Computed values

LAK on r2SCAN geometries run on amorphous In-Ga-Zn oxide (In:Ga:Zn = 1:3:6), O atom (bonded to 1 Ga and 2 Zn; 3.31 Å from the defect) at interstitial H (charge -1; as H on metal; nearest metals Ga at 1.6 Å, Zn at 2.1 Å, In at 2.7 Å, Zn at 3.2 Å and Ga at 3.3 Å) (remark: such values missed their lab check; a learned potential made the glass; usually not the lowest form at this charge; includes a lasting rearrangement of the glass) finished: ¹⁷O NMR quadrupolar coupling parameter C_Q = 3.61 MHz
DFT-r2SCAN run on amorphous ternary oxide containing indium and gallium in a mole ratio of 2 to 1, O atom (bonded to 3 In and 1 Ga; 3.43 Å from the defect) at interstitial H (charge -1; as a hydroxyl; nearest metals Ga at 2.4 Å, In at 2.5 Å, Ga at 2.6 Å, In at 2.6 Å and In at 2.7 Å) (remark: such values missed their lab check; a learned potential made the glass; metals trap two of the electrons, and in HSE06 such forms are almost never as stable as charge +1; the sign means little, as η is near 1) finished: ¹⁷O NMR quadrupolar coupling parameter C_Q = 1.77 MHz, ηQ = 0.91
HSE06 on r2SCAN geometries run on amorphous InGaZnO₄ quenched at 270 K/ps, O atom (bonded to 2 In and 1 Ga; 3.17 Å from the defect) at an O vacancy holding one H (charge +1; as H on metal; the missing O was bonded to 2 In and 1 Ga; nearest metals Ga at 1.9 Å, In at 2.3 Å, In at 2.6 Å, Zn at 2.8 Å and In at 3.1 Å) (remark: such values missed their lab check; a learned potential made the glass) finished: ¹⁷O NMR quadrupolar coupling parameter C_Q = 4.59 MHz
DFT-r2SCAN run on amorphous In-Ga-Zn oxide (In:Ga:Zn = 2:2:1), O atom (bonded to 2 In and 2 Ga; 3.67 Å from the defect) at interstitial H (charge -1; as H on metal; nearest metals Ga at 1.8 Å, In at 2.0 Å, In at 2.7 Å, In at 3.0 Å and Ga at 3.0 Å) (remark: such values missed their lab check; a learned potential made the glass; usually not the lowest form at this charge) finished: ¹⁷O NMR quadrupolar coupling parameter C_Q = -2.46 MHz, ηQ = 0.43